First-principles data

Pd1 Sr2 (I4/mcm, no. 140), (101) surface plane, slab thickness = 5.1 Å
functional: DFT-PBEsol
surface energy: 0.5 J m⁻²

Ba2 In4 Ir1 Pd1 (Amm2, no. 38), (010) surface plane, slab thickness = 6.8 Å
functional: PET-OMat-S (machine-learned potential)
surface energy: 0.7 J m⁻²

Ag1 Bi1 Sr1 (F4̄3m, no. 216), (110) surface plane, slab thickness = 10.0 Å
functional: DFT-PBEsol
surface energy: 0.6 J m⁻²

Ni3GeSi (P-6m2), (11-20) surface, 11.4 Å film
functional: r²SCAN+rVV10
surface energy: 2.0 J m⁻²

Ag1 Ca1 S3 Y1 (P2₁/m, no. 11), (100) surface plane, slab thickness = 7.3 Å
functional: HISS
remark: doubtful: it includes the strain energy of another functional's geometry
surface energy: 0.9 J m⁻²

cubic BAs, (110) surface plane, slab thickness = 16.9 Å
functional: DFT (r2SCAN)
surface energy: 1.6 J m⁻²

O3 S1 Sr1 (P2₁/m, no. 11), (010) surface plane, slab thickness = 7.9 Å
functional: DFT-PBEsol
surface energy: 0.6 J m⁻²

Ta4Rh5 (I4/mmm), (100) surface, 16.8 Å film
functional: r²SCAN+SOC
remark: doubtful: it includes the strain energy of another functional's geometry
surface energy: 2.8 J m⁻²

CuSnBiTe3 (P21/m), (110) surface, 7.7 Å film
functional: hybrid DFT (HSE06)
remark: doubtful: it includes the strain energy of another functional's geometry
surface energy: 0.2 J m⁻²

Pb1 S2 Sn1 (Pmmn, no. 59), (010) surface plane, slab thickness = 11.7 Å
functional: WC
remark: doubtful: it includes the strain energy of another functional's geometry
surface energy: 0.2 J m⁻²

Co3 Pd1 (I4/mmm, no. 139), (100) surface plane, slab thickness = 3.6 Å
functional: MEAM (force field)
surface energy: 2.1 J m⁻²

Ti3CuAl2 (P2/m), (001) surface, 6.8 Å film
functional: DFT-PBEsol
surface energy: 1.9 J m⁻²